crystal	case	theory	remark	change in n-type Schottky barrier height, ΔSBH_n (positive with rising EWF) [eV]
interstitial O in a metal/insulator/metal stack of amorphous Al2O3 between W(110) electrodes, with 6.2 more O per nm²	embedded 3.3 Å in the electrode at interface 1, 8.8×10¹³ cm⁻²	HSE06 hybrid DFT	one site in one model; only its sign was checked against measurements	0.00
interstitial-type O defect in an electrode/dielectric/electrode stack of Pt(111) and amorphous SiO2	embedded 3.9 Å in the electrode at interface 1, 9.9×10¹³ cm⁻²	HSE06 hybrid DFT	one site in one model; includes a wider rearrangement of the stack; run without spin; only its sign was checked against measurements	0.00
Si on Ti's site in a stack of orthorhombic Hf0.5Zr0.5O2 between TiN(111) electrodes with 5.6 more O per nm²	in the electrode's outer plane at interface 1, at a site bonded to 3 N + 3 O, 6.3×10¹³ per cm²	r2SCAN meta-GGA	one site in one model; the oxide holds a little charge at the Fermi level; only its sign was checked against measurements	-0.04
N on O's site in a stack of amorphous SiO2 between Mo(110) electrodes with 1.8 more O per nm²	1.5 Å from the electrode's outer plane at interface 1, at a site bonded to 2 Mo + 1 Si, 8.9×10¹³ per cm²	DFT (PBEsol)	one site in one model; includes a wider rearrangement of the stack; only its sign was checked against measurements	-0.01
an O vacancy in a stack of monoclinic HfO2(001) between TaN(001) electrodes	2.0 Å from the electrode's outer plane at interface 1, at a site bonded to 2 Hf + 1 Ta, 7.5×10¹³ per cm²	HSE06 hybrid DFT	one site in one model; the defect moves or rebonds away from this site; only its sign was checked against measurements	0.06
H_O in the TiN(001)/m-HfO2(010)/TiN(001) stack with 3.7 excess O per nm²	2.0 angstrom from the electrode's outer atomic plane at interface no. 1, bonding partners 2 Hf and 1 Ti, 9.4×10¹³ per square centimetre	r2SCAN meta-GGA	one site in one model; only its sign was checked against measurements	-0.05
interstitial H in a stack of amorphous HfO2 between W(110) electrodes with 6.2 more O per nm²	3.8 Å inside the electrode from interface 1, 8.8×10¹³ per cm²	HSE06 hybrid DFT	one site in one model; only its sign was checked against measurements	0.00
H on O's site in a stack of amorphous SiO2 between TiN(001) electrodes with 1.7 more O per nm²	2.0 Å from the electrode's outer plane at interface 1, at a site bonded to 2 Si + 1 Ti, 8.6×10¹³ per cm²	DFT (PBEsol)	one site in one model; another form of the defect shifts it differently; only its sign was checked against measurements	0.14